1. K2NaI3 (potassium sodium iodide) in Immm, No. 71: DFT (PBEsol) min. optical phonon freq. at Γ (imag. as negative) 41.07 cm^-1
2. Sr-La-Ag-In compound SrLaAgIn, (110) thin film, approx. thickness 8 Å, Al instead of the outermost In: DFT (PBEsol) electronic density of states near the Fermi level (within about 0.2 eV) 0.817 states/eV per atom
3. LaPtGa2Ge in Fmm2: MS0 (remark: doubtful: it includes the strain energy of another functional's geometry) mixing enthalpy with respect to I4mm LaPtGa3 and I4mm LaPtGe3 -45.92 meV atom⁻¹
4. YHOSe in P2_1/m, No. 11: DFT (PBEsol) G_VRH 26.99 GPa, Hill-averaged Young's modulus 71.30 GPa, Poisson's ratio from the Hill-averaged bulk and shear moduli 0.321, longitudinal wave velocity of the polycrystalline aggregate 4.653 km/s, transverse elastic wave velocity in the polycrystal 2.390 km/s
5. Pb7SSe5Te in Cm, No. 8, neutral Se monovacancy (V_Se) (site 2 of 5), 42-atom supercell, referenced to the pure elements: DFT (PBEsol) energy of formation 2.22 eV
6. Ta2Ir2AlSb (tantalum iridium aluminum antimonide) in I-42d, No. 122: r2SCAN+D3(BJ)-ATM theoretical smallest valence-to-conduction band gap at the same k-point 0.800 eV
7. HgBiAs (mercury bismuth arsenide) in R3m, No. 160: DFT (PBEsol) min. optical phonon freq. at Γ (imag. as negative) 49.79 cm^-1
8. Zr-Ga-Al compound ZrGa2Al3 in C2/c, No. 15, (001)-oriented surface, 15.6-Å-thick slab: HSE06 hybrid DFT theoretical VBM–CBM gap 0.00 eV